Simulation summary

When PbTe₄Zn₃ (P4̄3m, #215) is calculated with PBEsol, the volume is 32 Å3/atom.

When C₂Co₄CuFeSc₂ (I4/mmm, #139) is calculated with SevenNet-l3i5 (machine-learned potential) (remark: without LO-TO splitting), the maximum zone-center phonon frequency (no LO-TO splitting) is 626 cm⁻¹.

We ran HSE06 on LaScN2 (P3m1) and found that its theoretical band gap E_g is 0.7 eV.

We ran SCAN+rVV10 on Ga₂La₃ (I4/mmm, #139) (+3% (001) biaxial strain, out-of-plane dimension fixed) and found that its near-Fermi-level density of states (DOS, window half-width ≈ 0.2 eV) is 1.193 states/eV per atom, its energy difference ΔE with respect to the unstrained lattice is 12.87 meV atom⁻¹ and its mean in-plane stress (negative in compression) is 2.349 GPa.

When B₂BaGeO₆ (R3̄, #148) (-1.5% uniaxial strain parallel to [0001]) is calculated with PBEsol, the energy difference ΔE with respect to the unstrained lattice is 0.635 meV atom⁻¹ and the uniaxial stress (tension positive) is -1.150 GPa.

When FScSe (C2/m, #12) (fixed InSeF cell) is calculated with DD-RSH-CAM, the theoretical band gap E_g is 4.0 eV.

When Zn3CoN (P4/mmm) (-1% uniaxial strain along [001]) is calculated with r2SCAN (remark: without LO-TO splitting), the maximum zone-center phonon frequency (no LO-TO splitting) is 774 cm⁻¹.

We ran PET-OMAD-S+D3(BJ) (machine-learned potential) on In₂SSe₂ (R3̄m, #166) and found that its G_VRH is 24.18 GPa, its E_VRH is 62.19 GPa, its elastic stiffness c11 is 106.8 GPa, its elastic stiffness c12 is 42.91 GPa, its elastic stiffness c13 is 27.01 GPa and its elastic stiffness c33 is 56.49 GPa.

We ran PET-MAD-S 1.6 (machine-learned potential) on NaLiCd2I6 (Cm) and found that its E_form is -1.1 eV atom⁻¹.

When NiW₂ (I4/mcm, #140) is calculated with r2SCAN, the near-Fermi-level density of states (DOS, window half-width ≈ 0.4 eV) is 0.881 states/eV per atom.

We ran LDA on B₂BaIrRh (I4̄m2, #119) and found that its E_form is -0.6 eV atom⁻¹.

When C₃GeHf₃Sn (Amm2, #38) is calculated with r2SCAN, the near-Fermi-level density of states (DOS, window half-width ≈ 0.2 eV) is 0.331 states/eV per atom.